First-principles data

Ge(100)-(2×1), with one I on each dimer atom, etch step (*Ge)2(*GeI)GeI + H(g) → Ge-H-Ge, with the radical bridging the two atoms whose bond has parted (H• breaking the Ge-Ge dimer bond), 1.28 nm² cell; HSE06-D3(BJ)//r²SCAN+rVV10 (remark: not checked against measurements; its electronic state is in doubt); reaction energy (from the separated reactants to the product) -0.85 eV
the reaction AlH(N(CH3)2)* → Al(N(CH3)2)* + H* on Al/Ru-terminated RuAl(110); rev-vdW-DF2 (remark: this method puts whole depositions too far uphill); reaction energy (each species adsorbed separately) 0.11 eV
otherwise H-covered 2×1 surface of 3C-SiC(001), reaction SiH2(g) → SiH2* (addition to dangling bonds; the Si atom bridges the two sites) at the two atoms of one dimer (bare Si and bare Si), 1.52 nm² cell; RPBE//r²SCAN+rVV10 (remark: not checked against measurements; a structure isn't fully relaxed; other bonds change too; the product isn't quite the equation's); reaction energy (from the separated reactants to the product) -3.26 eV
the reaction CH2CH* → C2H2* + H* on Al/Cu-terminated θ-CuAl2(101); r²SCAN+rVV10//rev-vdW-DF2 (remark: not checked against measurements); reaction energy (each species adsorbed separately) 0.14 eV
reaction chain-C6* → CCCCC* + C* on Al/Co-terminated CoAl(110), chain-C6: a chain of bare carbon atoms; rev-vdW-DF2 (remark: not checked against measurements); reaction energy (each species adsorbed separately) -0.12 eV
β-phase ZrF4(100) with a single added ZrF4 unit, ligand transfer F* + SiCl4 → Cl* + SiFCl3, which hands Cl to the added Zr atom (originally bonded to 6 F; already with 2 Cl in place of as many F), 1.54 nm² cell; rev-vdW-DF2//r²SCAN+rVV10 (remark: not checked against measurements; the product has a lower form); reaction energy (from the separated reactants to the separated products) 0.32 eV; desorption energy of the gaseous product 0.24 eV
conversion of adsorbed MoBr4 and adsorbed SiI3 into adsorbed MoBr3 and adsorbed SiBrI3 on Si-terminated Mo5Si3(110); r²SCAN+rVV10//rev-vdW-DF2 (remark: this method puts whole depositions too far uphill); reaction energy (each species adsorbed separately) -1.96 eV
bare NiO(100) surface, etch step CF3I(g) → CF3 (near the surface, with no covalent bond to it) + I (on 2 Ni) (CF3I breaking its C-I bond), 1.38 nm² cell; RPBE//r²SCAN+rVV10 (remark: not checked against measurements; its electronic state is in doubt; no Hubbard U; the product is barely a minimum); reaction energy (from the separated reactants to the product) 1.19 eV
N2O* → NO* + N* on Ir(111) precovered with 2.9 CH2CHCH2/nm², 1.03 nm² cell; rev-vdW-DF2 (remark: not checked against measurements); reaction energy (each species adsorbed separately) -1.15 eV
amorphous HfO2 with 6.7 OH per nm², reaction O-AlMe2* + H2O → O-AlMe(OH)* + CH4 (co-reactant's ligand exchange; following O-H* + AlMe3 → O-AlMe2* + CH4; the grafted Al is bonded to one O and one OH of the surface), 1.19 nm² cell; HSE06-D3(BJ)//r²SCAN+rVV10 (remark: not checked against measurements; one patch of a glass that a learned potential made; other bonds change too); reaction energy (from the separated reactants to the separated products) -0.80 eV; reaction energy (from the separated reactants to the adsorbed products, before desorption) -1.03 eV; desorption energy of the gaseous product 0.23 eV
α-cristobalite SiO2(101) with 4.9 single silanols per nm², reaction O-Co(C5H5)* + MeOH → O-Co(OMe)* + CpH (co-reactant's ligand exchange; following O-H* + CoCp2 → O-Co(C5H5)* + CpH; the grafted Co is bonded to one O and one OH of the surface), 1.63 nm² cell; ωB97M-V//r²SCAN+rVV10 (remark: not checked against measurements; the reference surface isn't in its lowest form; the reference surface relaxed to a lower form); reaction energy (from the separated reactants to the separated products) 0.52 eV; reaction energy (from the separated reactants to the adsorbed products, before desorption) -0.39 eV; desorption energy of the gaseous product 0.91 eV
MgSiO3 with an amorphous structure, reaction Si-O + HCl → Si-Cl + H-O of one molecule with one Si-O bond, at one 1.73 Å bond picked as typical, with the attacked Si bonded to 4 O, and the leaving O to 2 Si and 1 Mg at angles of 120° and 132° to the bond; r²SCAN+rVV10 (remark: this method missed its lab check on reaction energies; a learned potential made the glass; other bonds change too; the search is unsure in glasses with a metal; the molecule falls apart with no barrier); reaction energy (from the free gas and the empty glass, negative if favourable) 0.82 eV
the reaction CH3CH(CH3)CH3* → CH3C(CH3)CH3* + H* on Al-terminated NiAl(100); rev-vdW-DF2 (remark: not checked against measurements); reaction energy (each species adsorbed separately) -0.43 eV
surface reaction HCOOH(ads) → HCO(ads) + OH(ads) on C6H6-covered Mo(321) (1.2 C6H6 per nm²), 1.67 nm² cell; optB88-vdW//rev-vdW-DF2 (remark: not checked against measurements); reaction energy (each species adsorbed separately) -1.72 eV
reaction Ta((CH3)3CN)(N(CH3)2)(NH2)* → Ta((CH3)3CN)(HN(CH3)2)(NH)* on N-terminated ε-TaN(10-11); rev-vdW-DF2 (remark: this method puts whole depositions too far uphill); reaction energy (each species adsorbed separately) 0.09 eV
CH3CH2OH* → CH3CH2O* + H* on Ru(0001) precovered with 2.0 CH2CHCHCH2/nm², 1.02 nm² cell; optB88-vdW//rev-vdW-DF2 (remark: not checked against measurements); reaction energy (each species adsorbed separately) -0.70 eV
bare rutile GeO2(110), etch step *OH + *OH → *O + H2O(g) (H2O forming from OH and a neighbouring OH; once the site has reacted with 2 HF), 1.07 nm² cell; RPBE//r²SCAN+rVV10 (remark: not checked against measurements; sensitive to the slab's thickness; the initial surface may have a lower form); reaction energy (to the separated products) 2.14 eV; reaction energy (to the adsorbed products, before desorption) 1.13 eV
bare TiN(100) surface, reaction SiCl3* → SiCl2* + Cl* (further dissociation; following Si2Cl6 → SiCl3* + SiCl3*; the grafted Si is bonded to no atom of the surface; SiCl3 = trichlorosilyl), 1.16 nm² cell; RPBE//r²SCAN+rVV10 (remark: not checked against measurements; its electronic state is in doubt); reaction energy 0.44 eV
elementary step POF3* + * → PF3* + O* on Rh(100); optB88-vdW//rev-vdW-DF2 (remark: not checked against measurements); reaction energy (each species adsorbed separately) -0.45 eV
bare Pt(111), reaction AlHMe2 → AlMe2* + H* (dissociative adsorption), 1.07 nm² cell; rev-vdW-DF2//r²SCAN+rVV10 (remark: not checked against measurements; its electronic state is in doubt; other bonds change too); reaction energy (from the separated reactants to the product) -3.38 eV
hydrogen loss from adsorbed SiHCl3 (SiHCl3* → SiCl3* + H*) on the Ni/Si-terminated NiSi(010) slab with bulk axes b < a < c; r²SCAN+rVV10//rev-vdW-DF2 (remark: not checked against measurements); reaction energy (each species adsorbed separately) -0.56 eV
otherwise bare InAs(110), reaction SiH3* → SiH2* + H* (decomposition of an adsorbed fragment; the group's H moves to a surface In atom that is two bonds from its site, and its Si atom bonds to a surface As atom that is bonded to its site) at two bonded surface atoms (In-SiH3 and As-H), 1.57 nm² cell; ωB97M-V//r²SCAN+rVV10 (remark: not checked against measurements); reaction energy 0.86 eV; reaction energy (to the product, at the best site found) 0.80 eV
As2Se3 with an amorphous structure, reaction As-Se + HF → As-F + H-Se of one molecule with one As-Se bond, at one 2.41 Å bond picked for a low transition state, with the attacked As bonded to 3 Se, and the leaving Se to 2 As at an angle of 89° to the bond; rev-vdW-DF2 on r²SCAN+rVV10 geometries (remark: the same calculation in r2SCAN+rVV10 missed its lab check on reaction energies; a learned potential made the glass); reaction energy (from the free gas and the empty glass, negative if favourable) 0.16 eV
elementary step Mo(NH2)I4* → Mo(NH)I4* + H* on β-Mo2N(001) (Mo/N termination); optB88-vdW//rev-vdW-DF2 (remark: this method puts whole depositions too far uphill; close to its periodic image, so may depend on the cell's size; a pose with a barely broken bond is lower); reaction energy (each species adsorbed separately) 0.31 eV
Ti(CH3)2(ads) → Ti(CH3)(ads) + CH3(ads) on mixed-terminated (Si/Ti) Ti5Si3(0001); optB88-vdW//rev-vdW-DF2 (remark: this method puts whole depositions too far uphill; the program warned about an electronic state); reaction energy (each species adsorbed separately) -0.53 eV
surface reaction CH3CH(CH3)NCHCNCH(CH3)CH3_ads → CH3CH(CH3)NCHCNC(CH3)CH3_ads + H_ads on CoSi2(110), Co/Si termination; r²SCAN+rVV10//rev-vdW-DF2 (remark: not checked against measurements); reaction energy (each species adsorbed separately) 0.28 eV
bond cleavage in adsorbed SiBrCl2 yielding SiCl2* + Br* on the Mo/Si termination of tetragonal MoSi2(110); r²SCAN+rVV10//rev-vdW-DF2 (remark: not checked against measurements); reaction energy (each species adsorbed separately) -0.31 eV
Si(100)-(2×1) surface with every surface dimer terminated by one H per atom, etch step Cl(g) → Cl (on its neighbour Si), with the surface's Si-Si parted (the first reaction of Cl• near the Si-Si back bond of (*Si)2(*SiH)SiCl), 1.18 nm² cell; HSE06-D3(BJ)//r²SCAN+rVV10 (remark: not checked against measurements; the path was followed in a higher electronic state; without the halogen atom's spin-orbit coupling); reaction energy (from the separated reactants to the product) -1.74 eV
hydroxylated bixbyite In2O3(111) with 3.4×10¹⁴ cm⁻² bridging OH groups, reaction O-H* + O-GaEt2* → (O)2GaEt* + C2H6 (later ligand exchange; following O-H* + GaEt3 → O-GaEt2* + C2H6; the grafted Ga is bonded to one O and one OH of the surface), 1.78 nm² cell; HSE06-D3(BJ)//r²SCAN+rVV10 (remark: not checked against measurements); reaction energy (to the separated products) 0.91 eV; reaction energy (to the separated products, at the best site found) 0.60 eV; reaction energy (to the adsorbed products, before desorption) 0.56 eV; desorption energy of the gaseous product 0.35 eV
Zr(C2H5)I3* → ZrI3* + C2H5* on D0₂₃ ZrAl3(110) (Al-terminated); r²SCAN+rVV10//rev-vdW-DF2 (remark: this method puts whole depositions too far uphill); reaction energy (each species adsorbed separately) 0.33 eV
otherwise clean Ge(001)-2×1 with one P atom at the other end of the first atom's dimer, reaction Cl* + H* → HCl(g) (recombinative desorption) at neighbouring atoms of two dimers in one row (Ge-Cl and Ge-H), 2.56 nm² cell; RPBE//r²SCAN+rVV10 (remark: not checked against measurements); reaction energy (to the separated products) 1.49 eV; reaction energy (to the adsorbed products, before desorption) 1.46 eV; desorption energy of the gaseous product 0.03 eV
the reaction AlI* + H* → Al* + HI* on Al-terminated Ni2Al3(10-11); optB88-vdW//rev-vdW-DF2 (remark: this method puts whole depositions too far uphill); reaction energy (each species adsorbed separately) 1.83 eV